Computed values

Calculations on the reaction GaCl3(g) + NH2* → NH(GaCl2)* + HCl(g) (exchange with a surface group; the two bonds swap partners) at a surface Ga atom on otherwise adsorbate-free GaN(10-10) surface (next to an H-covered N atom, in-plane cell area 1.32 nm²) with r2SCAN+rVV10 (remark: not checked against measurements; other bonds change too; the saddle covers only part of the step) yield an energetic span of the reaction path, desorption included (largest rise from any state to a later one) of 3.28 eV.
With harmonic transition-state theory on r2SCAN+rVV10//rev-vdW-DF2, we obtain for the reaction HF* + O* → OH* + F* on Al/Cu-terminated η2-CuAl(001) (axes b < c < a) (remark: the same calculation in rev-vdW-DF2 missed its lab check on barriers) a log10 of the forward rate constant in site⁻¹ s⁻¹ at 200 °C and unit coverages of 12.1, a log10 of the forward rate constant in site⁻¹ s⁻¹ at 300 °C and unit coverages of 12.3, a log10 of the forward rate constant in site⁻¹ s⁻¹ at 400 °C and unit coverages of 12.4 and a lg(k_rev/s⁻¹) at 300 °C, site-normalised, unit coverages of -2.7.
Calculations on the v_{C}–v_{C} complex in C [Fd-3m, no. 227] (total magnetization (μB): 1 for q = +1, 2 for q = 0) with HISS (remark: the spin is unsure; such values missed their lab check) yield an emission linewidth at 0 K for electron capture by the +1 charge state of 0.24 eV and a luminescence band width at 0 K for capture of a hole by the defect with charge 0 of 0.21 eV.
With LDA, we obtain for a bilayer of GaSe-type GaInTe2 (Te-Ga-In-Te from the bottom) on GaSe-type GaInTe2 (Te-In-Ga-Te from the bottom) in AbbA AccA stacking (sites labeled bottom to top, uppercase for anions and lowercase for cations) (remark: not checked against measurements) an energy difference from the AbbA BaaB stacking of 89.96 meV per unit cell and an interlayer distance between facing atomic planes of 4.187 Å.